Computed values

- Zr2Pd9Te [P4/mmm]: DFT-r2SCAN electrons per atom (filled shells, Te 5p) 4.1, band centre from the Fermi level (filled shells, Te 5p) -4.50 eV